bare W(110) versus amorphous SiO2 with 4.1 OH per nm², initial uptake of tricarbonyl(trimethylenemethane)ruthenium after the inhibitor butanal (100 Pa; a layer with a one-molecule gap in each cell wherever it stays), precursor at 10 Pa; transition-state theory on r2SCAN+rVV10 (no better than guessing on published processes) (remark: this method missed its lab check on sticking probabilities; first steps on ideal surfaces, not a film's selectivity; one patch of a glass that a learned potential made; the limits are for a further step that takes 1 s or no time; the reference surface relaxed to a lower form; the slab has a lower form; this approach missed its lab check on selectivity; uptake on W(110) is rough); lower bound on log10 of the ratio of uptake rates, W(110) to SiO$_{2}$, at 150 °C 1.8; lower bound on log10 of the ratio of uptake rates, W(110) to SiO$_{2}$, at 250 °C 1.1; lower bound on log10 of the ratio of uptake rates, W(110) to SiO$_{2}$, at 350 °C 0.7; upper limit of log10 of the uptake rate on W(110) over that on SiO$_{2}$ at 150 °C 4.2; upper limit of log10 of the uptake rate on W(110) over that on SiO$_{2}$ at 250 °C 2.6; upper limit of log10 of the uptake rate on W(110) over that on SiO$_{2}$ at 350 °C 4.0